- nitrided SiO2 on 4H-SiC(11-20), Si atom (bonded to 4 O at 1.60 to 1.64 Å; 6.0 Å from the defect's centre; 3.5 Å into the amorphous SiO2 from the interface) at interstitial H (charge +1; 0.1 Å into the amorphous SiO2 from the interface) in a stack: r²SCAN ΔSCF on HSE06 geometries (remark: atoms' shifts narrowly missed their lab check; one small model of the interface; the frozen core made Si's shifts 12% too large in test molecules) defect-induced shift in the Si 2p binding energy of the same atom 0.37 eV